Relaxed structures from a DFT study of CO adsorbed on Si-terminated NbSi2(10-12) precovered with 11.7 O per nm²

They can include metastable forms and reference structures, such as a clean host or a free molecule. Learned potentials proposed many of the starting structures, and made any amorphous part.

A slab (CNb27O19Si60), relaxed in rev-vdW-DF2 with the first 45 atoms held:
107
Lattice="14.3393 0 0 -4.658 10.7008 0 0 0 22.5" pbc="T T F"
Si 10.837 1.617 6
Si 6.56 2.243 6.037
Si -0.275 5.184 6
Si 9.787 5.81 6.037
Si 2.952 8.751 6
Si -1.325 9.377 6.037
Si 13.782 0.504 6.487
Si 2.67 4.071 6.487
Si 5.897 7.638 6.487
Nb 8.364 0.541 6.881
Si 4.105 1.081 6.863
Nb 11.592 4.108 6.881
Si 7.332 4.648 6.863
Nb 0.479 7.674 6.881
Si 10.559 8.215 6.863
Nb 0.284 2.986 7.313
Nb 3.511 6.553 7.313
Nb 6.738 10.12 7.313
Nb 1.702 0.082 7.744
Nb 4.929 3.648 7.744
Nb 8.156 7.215 7.744
Si 9.119 3.031 7.763
Si -1.993 6.598 7.763
Si 1.234 10.165 7.763
Si 12.238 1.901 8.138
Si 1.126 5.468 8.138
Si 4.353 9.035 8.138
Si 6.803 2.023 8.588
Si 2.526 2.649 8.626
Si 10.03 5.59 8.588
Si 5.753 6.216 8.626
Si -1.082 9.157 8.588
Si 8.981 9.783 8.626
Si 9.748 0.911 9.076
Si -1.364 4.478 9.076
Si 1.863 8.045 9.076
Nb 4.331 0.947 9.47
Si 0.071 1.487 9.451
Nb 7.558 4.514 9.47
Si 3.298 5.054 9.451
Nb 10.785 8.081 9.47
Si 6.525 8.621 9.451
Nb 10.589 3.393 9.901
Nb -0.523 6.96 9.901
Nb 2.704 10.526 9.901
Nb 11.986 0.486 10.315
Si 5.053 3.437 10.307
Nb 0.891 4.043 10.33
Si 8.275 7.019 10.31
Nb 4.077 7.605 10.332
Si -2.843 10.561 10.311
Si 8.277 2.292 10.686
Si 11.442 5.879 10.684
Si 0.379 9.445 10.704
Si 12.814 2.922 11.245
Si 4.967 10.111 11.217
Si 2.759 2.466 11.296
Si 5.993 6.068 11.3
Si 9.203 9.614 11.284
Si 1.685 6.561 11.418
Si 5.811 1.291 11.536
Si 8.951 4.824 11.581
Si -2.104 8.364 11.622
Si -0.784 5.277 11.908
Nb 0.341 1.289 12.045
Nb 3.571 4.864 12.045
Si 10.428 1.94 12.058
Nb 6.795 8.448 12.065
Si 2.525 9.136 12.056
Nb 3.348 0.185 12.346
Nb 6.618 3.757 12.341
Nb 9.815 7.311 12.358
Nb 11.175 4.507 12.83
Nb 8.002 0.979 12.936
Nb 0.131 8.284 13.042
O 1.593 0.125 13.462
O 4.867 3.799 13.501
O 8.105 7.2 13.506
Si 8.926 3.416 13.67
Si 5.112 9.985 13.727
Si 3.979 2.433 13.811
O 0.32 2.914 13.812
Si 7.156 5.88 13.809
O 3.684 6.45 13.828
O 6.81 10.083 13.802
Si 12.878 0.332 13.921
Si 1.747 3.842 13.877
Si 5.602 0.724 13.952
Si 12.943 3.034 13.954
Si 2.024 6.51 13.979
Si -2.443 7.398 14.023
Si 5.045 7.457 13.971
Si -3.909 9.477 14.001
O -0.083 10.063 13.957
O 10.808 6.178 14.06
O -0.909 6.93 14.155
O 7.746 4.455 14.462
O 1.504 7.91 14.559
O 12.5 1.681 14.82
O 2.725 2.823 14.798
O 1.436 5.202 14.787
O 6.009 6.424 14.846
O 4.659 8.817 14.844
O 9.16 10.039 14.871
C 8.308 1.209 15.008
O -2.848 8.653 15.003
O 8.44 1.294 16.159

A slab (CNb27O19Si60), relaxed in rev-vdW-DF2 with the first 45 atoms held:
107
Lattice="14.3393 0 0 -4.658 10.7008 0 0 0 22.5" pbc="T T F"
Si 10.837 1.617 6
Si 6.56 2.243 6.037
Si -0.275 5.184 6
Si 9.787 5.81 6.037
Si 2.952 8.751 6
Si -1.325 9.377 6.037
Si 13.782 0.504 6.487
Si 2.67 4.071 6.487
Si 5.897 7.638 6.487
Nb 8.364 0.541 6.881
Si 4.105 1.081 6.863
Nb 11.592 4.108 6.881
Si 7.332 4.648 6.863
Nb 0.479 7.674 6.881
Si 10.559 8.215 6.863
Nb 0.284 2.986 7.313
Nb 3.511 6.553 7.313
Nb 6.738 10.12 7.313
Nb 1.702 0.082 7.744
Nb 4.929 3.648 7.744
Nb 8.156 7.215 7.744
Si 9.119 3.031 7.763
Si -1.993 6.598 7.763
Si 1.234 10.165 7.763
Si 12.238 1.901 8.138
Si 1.126 5.468 8.138
Si 4.353 9.035 8.138
Si 6.803 2.023 8.588
Si 2.526 2.649 8.626
Si 10.03 5.59 8.588
Si 5.753 6.216 8.626
Si -1.082 9.157 8.588
Si 8.981 9.783 8.626
Si 9.748 0.911 9.076
Si -1.364 4.478 9.076
Si 1.863 8.045 9.076
Nb 4.331 0.947 9.47
Si 0.071 1.487 9.451
Nb 7.558 4.514 9.47
Si 3.298 5.054 9.451
Nb 10.785 8.081 9.47
Si 6.525 8.621 9.451
Nb 10.589 3.393 9.901
Nb -0.523 6.96 9.901
Nb 2.704 10.526 9.901
Si 5.036 3.451 10.276
Nb 0.879 4.041 10.342
Si 8.254 6.996 10.284
Nb 4.073 7.628 10.327
Si -2.8 10.557 10.288
Nb 12.017 0.51 10.46
Si 8.277 2.278 10.693
Si 11.494 5.875 10.713
Si 0.358 9.417 10.727
Si 5.93 6.048 11.247
Si 9.243 9.567 11.159
Si 4.942 10.1 11.23
Si 2.777 2.439 11.264
Si 12.849 3.09 11.343
Si 1.704 6.585 11.371
Si 8.992 4.847 11.536
Si 5.811 1.225 11.564
Si -2.183 8.374 11.648
Nb 0.398 1.353 11.965
Nb 3.522 4.844 12.037
Si -0.661 5.557 12.052
Nb 6.761 8.382 12.067
Si 2.426 9.167 12.088
Si 10.424 2.027 12.18
Nb 6.532 3.766 12.265
Nb 9.728 7.307 12.328
Nb 3.373 0.148 12.359
Nb 8.014 0.983 12.977
Nb 11.176 4.606 12.96
Nb 0.019 8.127 13.039
Si 12.474 0.264 13.242
O 1.546 0.213 13.407
O 8.028 7.129 13.449
O 4.852 3.712 13.451
Si 8.763 3.517 13.601
Si 10.018 9.769 13.616
Si 4.98 9.851 13.746
Si 3.983 2.339 13.811
O 0.35 2.876 13.834
O 3.681 6.337 13.819
Si 13.014 2.933 13.87
Si 1.773 3.797 13.932
Si 7.267 5.707 13.948
O 6.7 9.875 13.896
Si 5.597 0.625 13.985
Si 2.003 6.383 13.95
Si 5.066 7.298 13.986
O -0.122 10.015 13.963
O 10.707 6.34 14.074
Si -2.773 7.719 14.258
O 12.53 1.464 14.417
O 1.436 7.772 14.5
O 12.291 4.157 14.623
O -1.245 7.664 14.641
O 2.754 2.764 14.816
O 8.26 4.647 14.793
O 4.579 8.65 14.831
O 1.457 5.125 14.868
O 6.044 6.301 14.89
O -3.724 8.896 14.933
C 8.365 1.189 15.049
O 8.539 1.279 16.191

A slab (Nb27O18Si60), relaxed in rev-vdW-DF2 with the first 45 atoms held:
105
Lattice="14.3393 0 0 -4.658 10.7008 0 0 0 22.5" pbc="T T F"
Si 10.837 1.617 6
Si 6.56 2.243 6.037
Si -0.275 5.184 6
Si 9.787 5.81 6.037
Si 2.952 8.751 6
Si -1.325 9.377 6.037
Si 13.782 0.504 6.487
Si 2.67 4.071 6.487
Si 5.897 7.638 6.487
Nb 8.364 0.541 6.881
Si 4.105 1.081 6.863
Nb 11.592 4.108 6.881
Si 7.332 4.648 6.863
Nb 0.479 7.674 6.881
Si 10.559 8.215 6.863
Nb 0.284 2.986 7.313
Nb 3.511 6.553 7.313
Nb 6.738 10.12 7.313
Nb 1.702 0.082 7.744
Nb 4.929 3.648 7.744
Nb 8.156 7.215 7.744
Si 9.119 3.031 7.763
Si -1.993 6.598 7.763
Si 1.234 10.165 7.763
Si 12.238 1.901 8.138
Si 1.126 5.468 8.138
Si 4.353 9.035 8.138
Si 6.803 2.023 8.588
Si 2.526 2.649 8.626
Si 10.03 5.59 8.588
Si 5.753 6.216 8.626
Si -1.082 9.157 8.588
Si 8.981 9.783 8.626
Si 9.748 0.911 9.076
Si -1.364 4.478 9.076
Si 1.863 8.045 9.076
Nb 4.331 0.947 9.47
Si 0.071 1.487 9.451
Nb 7.558 4.514 9.47
Si 3.298 5.054 9.451
Nb 10.785 8.081 9.47
Si 6.525 8.621 9.451
Nb 10.589 3.393 9.901
Nb -0.523 6.96 9.901
Nb 2.704 10.526 9.901
Nb 11.985 0.482 10.317
Si 5.053 3.433 10.31
Nb 0.893 4.041 10.337
Si 8.276 7.013 10.308
Nb 4.083 7.61 10.339
Si -2.838 10.561 10.321
Si 8.258 2.294 10.682
Si 11.43 5.88 10.688
Si 0.384 9.444 10.71
Si 2.767 2.457 11.29
Si 12.8 2.911 11.255
Si 6.003 6.062 11.308
Si 9.204 9.614 11.283
Si 4.944 10.115 11.277
Si 1.688 6.566 11.417
Si 5.8 1.282 11.531
Si 8.941 4.784 11.608
Si -2.104 8.371 11.617
Si -0.799 5.269 11.898
Nb 0.337 1.292 12.044
Si 10.385 1.94 12.049
Nb 3.573 4.857 12.046
Nb 6.797 8.445 12.059
Si 2.542 9.162 12.059
Nb 6.611 3.747 12.338
Nb 3.367 0.176 12.367
Nb 9.802 7.311 12.358
Nb 7.994 0.977 12.849
Nb 11.156 4.513 12.837
Nb 0.14 8.282 13.046
O 1.589 0.138 13.47
O 4.875 3.799 13.518
O 8.103 7.218 13.508
Si 3.952 2.449 13.783
O 0.309 2.918 13.811
Si 8.883 3.346 13.751
Si 7.154 5.897 13.814
O 3.673 6.47 13.814
O 6.778 10.078 13.802
Si 12.856 0.32 13.908
Si 12.931 3.026 13.941
Si 1.733 3.849 13.872
Si 5.046 7.479 13.942
Si 5.633 0.705 13.954
Si 2.018 6.525 13.98
Si -2.453 7.402 14.01
Si -3.913 9.486 13.992
O -0.076 10.056 13.97
Si 5.068 10.18 13.986
O 10.803 6.176 14.06
O -0.92 6.923 14.132
O 7.762 4.494 14.472
O 1.492 7.917 14.575
O 12.488 1.673 14.808
O 2.71 2.828 14.791
O 1.429 5.21 14.778
O 5.994 6.436 14.835
O 4.677 8.811 14.858
O 9.145 10.031 14.856
O -2.854 8.656 14.993
